Simulation summary

| Formula | Symmetry | Method | Surface energy [J/m2] |
|---|---|---|---|
| TbLiCs₂Cl₆(100) | Fm3̄m, #225 | r2SCAN | 0.23 |